According to DFT (r2SCAN), a neutral Cr monovacancy in Ir5Cr (Amm2) (supercell size: 36 atoms) has a mean radial shift ⟨Δr⟩ of the defect's first neighbours (negative if inward) of 0.002 angstrom and a largest atomic shift in the host crystal of 0.038 angstrom. At the DFT (r2SCAN) level, a neutral Ta monovacancy in Co2RuTa (I4/mmm) (supercell size: 32 atoms) shows a mean radial shift ⟨Δr⟩ of the defect's first neighbours (negative if inward) of -0.090 angstrom and a largest atomic shift in the host crystal of 0.138 angstrom. At the DFT (r2SCAN) level, a neutral Al antisite on the As site (site 3 of 7) in ordered Ga0.875Al0.125As0.875Sb0.125 (R3m) (supercell size: 48 atoms) shows a mean radial shift ⟨Δr⟩ of the defect's first neighbours (negative if inward) of 0.066 angstrom and a largest atomic shift in the host crystal of 0.095 angstrom. According to DFT (r2SCAN), a neutral Pt monovacancy (site 5 of 5) in Pt12FeHf3 (P4/mmm) (supercell size: 32 atoms) has a mean radial shift ⟨Δr⟩ of the defect's first neighbours (negative if inward) of -0.051 angstrom and a largest atomic shift in the host crystal of 0.115 angstrom.